Simulation summary

a single W adatom on Cu(111) with 0.25 ML Si substituted into the top layer was studied in r2SCAN+rVV10 (remark: this method missed its lab check on metal adatoms; functionals disagree on its spin; the added element's arrangement is assumed), where its adsorption energy from the free atom (negative if bound) equals -3.383 eV.
Within r2SCAN+rVV10, N/Mo(100) (single adatom) (remark: not checked against measurements; the slab's magnetism may be an artefact) is found to have an adsorption energy from the free atom (negative if bound) of -7.379 eV.
an adsorbed Fe monomer on clean HfO2(-111) (monoclinic phase) was studied in DFT (PBEsol) (remark: the same calculation in r2SCAN+rVV10 missed its lab check on metal adatoms; the adatom is metastable, as it's lower once it enters or rearranges the surface; functionals disagree on its spin), where its adsorption energy from the free atom (negative if bound) equals -2.876 eV.